Simulation summary

compound	space group	method	result
Li2InAlSe4	I-4	r2SCAN+D3(BJ)	electron effective mass 0.30 m0
ScAlCO	P6_3mc	PET-MAD-S 1.6 (machine-learned potential)	lattice thermal conductivity (κ_xx + κ_yy + κ_zz)/3 at 300 K 25.30 W m-1 K-1; κ_lat ⊥ c at 300 K 26.71 W m-1 K-1; lattice thermal conductivity κ_L along c at 300 K 22.45 W m-1 K-1; orientation-averaged phonon thermal conductivity at 300 K for isotopically pure material 25.31 W m-1 K-1